Simulation summary

Compound  System  Functional  Remark  Result
low-density amorphous InGaZnO4 (5.24 g/cm³)  O atom (bonded to 2 Ga and 1 Zn; 2.72 Å from the defect) at interstitial H (charge +1; as a hydroxyl; nearest metals In at 2.4 Å, In at 2.6 Å, Ga at 2.9 Å, Ga at 3.0 Å and Zn at 3.2 Å)  r2SCAN meta-GGA  not checked against measurements; a learned potential made the glass; without the cell's charged background, about 0.2 eV higher per unit of positive charge; with the core hole its sign may differ  O 1s BE shift (initial state only) vs. mean O BE of the defect-free film 0.07 eV; O 1s binding energy shift without final-state effects, relative to the same atom in the absence of the defect 0.13 eV
bare ruthenium(0001)  reaction Mo(cht)(CO)3 → Mo(cht)(CO)2* + CO* (Mo(cht)(CO)3 = tricarbonyl(cycloheptatriene)molybdenum), 1.01 nm² supercell, gas pressure 10 Pa  transition-state theory on optB88-vdW//r2SCAN+rVV10  r2SCAN+rVV10 missed its lab check on sticking probabilities; a higher saddle may lie on the way; a lower path may exist; the adsorbed molecule has a nearly broken bond; the product can fall back, so it assumes a further step that takes 1 s  log10(net TOF / s⁻¹) at 150 °C, without competing reactions -0.9; log10(net TOF / s⁻¹) at 250 °C, without competing reactions -0.6; log10(net TOF / s⁻¹) at 350 °C, without competing reactions -0.3; log10(net TOF / s⁻¹) at 450 °C, without competing reactions -0.1
amorphous SiO2 with 4.1 OH per nm²  reaction [C5H12O2Si]H* + RuO4 → [C5H12O2Si]ORuO2(OH)* at a full inhibitor layer of trimethoxy(propyl)silane (bound by Si(nPr)(OMe)3 + H* → SiC5H13O2* + CH4O; 2.8 per nm²), 1.45 nm² cell, gas at 10 Pa  transition-state theory on r2SCAN+rVV10  not checked against measurements; an unconfirmed saddle; one patch of a glass that a learned potential made; the product can fall back, so it assumes a further step that takes 1 s; the slab has a lower form; with estimated vibrations  log10(net TOF / s⁻¹) at 150 °C, without competing reactions -3.9; log10(net TOF / s⁻¹) at 250 °C, without competing reactions -3.0; log10(net TOF / s⁻¹) at 350 °C, without competing reactions -3.3
monoclinic HfO2  P replacing O, Wyckoff position 4e, coordinated by 3 Hf and 1 O at an average distance of 2.19 Å  r2SCAN meta-GGA  -  nearest-neighbour P–Hf distance, charge state -1 2.37 angstrom; Δr(P) from the lattice site, q = -1 0.86 angstrom
MoO2/Mo(111) adsorption system  -  rev-vdW-DF2  -  ΔE_ZPE upon adsorption 0.04 eV; net adsorbate charge (Bader partitioning of the electron density) -1.50 e; ΔWF on adsorption, 1.2 nm² per adsorbate 0.09 eV; top harmonic vibrational frequency of the adsorbed species 551 cm⁻¹